We ran r2SCAN on Li3Ni2H7 (lithium nickel hydride) [I4/mmm] and found that its PDOS(EF) of nickel 3d orbitals per eV per atom of Ni is 0.11 and its PDOS(EF) of hydrogen 1s orbitals per eV per atom of H is 0.025.